Computed values

[r2SCAN on r2SCAN+rVV10 geometries] α-cristobalite SiO2(101) with 4.9 single silanols per nm², surface O atom (bonded to H and Si, and to Mg of the adsorbate; 0.1 Å above the adsorbate-free surface's top heavy atom) beside intact adsorbed Mg(EtCp)2, coverage 0.61 per nm²: Q_Bader of O (ground state) = -1.51 e, QTAIM charge of O in the presence of the core hole, including the hole's charge = -0.97 e